DFT results

* Ni6 Rh3 Ta2 V1 (C2/m): DFT (PBEsol) formation energy referenced to the P4/mmm phases of VRhNi<sub>2</sub> and TaRhNi<sub>2</sub> 7.515 meV atom⁻¹, Poisson's ratio (Voigt–Reuss–Hill average) 0.289, v<sub>L</sub> (polycrystal) 5.951 km/s, shear sound speed (polycrystalline) 3.241 km/s, Debye temperature from elastic constants 465.1 K